| formula | symmetry | system | method | harmonic mean of the directional hole effective masses [m_0] |
|---|---|---|---|---|
| 3R-MoSe₂ | R3m, No. 160 | 2D form, 1 layer thick | r²SCAN+D3(BJ) | 0.601 |